HSE06 gives LiRuF6 in P312 (+1% biaxial strain in the (11-20) plane) a (11-20) out-of-plane strain of -0.561 %.